Calculations on r-BN in R3m (-1% uniaxial strain along [11-20]) with r²SCAN+rVV10 yield an average lateral strain of 0.095 %. With r²SCAN+D3(BJ), we obtain for PtSnTe3S in P3m1 (-1% uniaxial strain along [11-20]) an average lateral strain of 0.484 %. Calculations on CaCdAsH in P63mc, no. 186 (+1% [11-20] uniaxial strain) with r2SCAN yield an average lateral strain of -0.269 %. Calculations on Sr4Sb2O in I4mm, no. 107 (+1% [001] uniaxial strain) with PBEsol yield an average lateral strain of -0.219 %. With r2SCAN, we obtain for Fe5Ni in P4/mmm (-3% uniaxial strain along [001]) (remark: not the ground state) an average lateral strain of 1.261 %. With r2SCAN, we obtain for Cd2SeTe in R3m (+2% uniaxial strain along [0001]) an average lateral strain of -0.589 %. Calculations on In3Al2N2P3 in R3m (+2.4% uniaxial strain along [1-100]) with r2SCAN yield an average lateral strain of -0.650 %. With r2SCAN, we obtain for B11 TiAu (+0.8% [001] uniaxial strain) an average lateral strain of -0.298 %. With HSE06, we obtain for AgAlSe2 in P3m1, no. 156 (-0.75% [1-100] uniaxial strain) an average lateral strain of 0.203 %. With r2SCAN, we obtain for MoAs in P-6m2, no. 187 (-3% [0001] uniaxial strain) an average lateral strain of 1.111 %. With r2SCAN, we obtain for PdPt2Sb2 in R-3m, no. 166 (+2% [1-100] uniaxial strain) an average lateral strain of -0.822 %. Calculations on ordered In0.2Al0.8P0.8As0.2 in R3m, no. 160 (+2% [1-100] uniaxial strain) with r2SCAN yield an average lateral strain of -0.489 %. With r2SCAN, we obtain for ordered BaSe0.75Te0.25 in I4/mmm, no. 139 (-0.5% [110] uniaxial strain) an average lateral strain of 0.145 %. With r2SCAN, we obtain for NaLuO2 in P63/mmc, no. 194 (-2% [1-100] uniaxial strain) an average lateral strain of 0.388 %. With r2SCAN, we obtain for Sc2HfCu in P4/mmm (-0.5% uniaxial strain along [001]) an average lateral strain of 0.158 %. With r2SCAN, we obtain for Nb2TiSiC4 in P3m1, no. 156 (+0.8% [11-20] uniaxial strain) an average lateral strain of -0.297 %. Calculations on GeSiC in P3m1, no. 156 (-3% [0001] uniaxial strain) with r2SCAN yield an average lateral strain of 1.151 %. With r2SCAN, we obtain for Sn2GeSi9 in P3m1, no. 156 (+2.4% [0001] uniaxial strain) an average lateral strain of -0.343 %. Calculations on In2SeS in Cm (-1% uniaxial strain along [010]) with r²SCAN+D3(BJ) yield an average lateral strain of 0.492 %. With r2SCAN, we obtain for VB2 in R-3m, no. 166 (-0.8% [0001] uniaxial strain) an average lateral strain of 0.128 %. With r2SCAN, we obtain for ordered Mg0.5Zn0.5O in P-6m2, no. 187 (+1.6% [1-100] uniaxial strain) an average lateral strain of -0.625 %. With HSE06+D3, we obtain for S in P3221, no. 154 (-0.75% [0001] uniaxial strain) an average lateral strain of 0.126 %. Calculations on YBaCuFeO5 in P4mm, no. 99 (-1% [001] uniaxial strain) with r2SCAN (remark: not the ground state) yield an average lateral strain of 0.157 %. Calculations on ScTlSnBr6 in P312, no. 149 (+1.5% [1-100] uniaxial strain) with r2SCAN yield an average lateral strain of -0.715 %.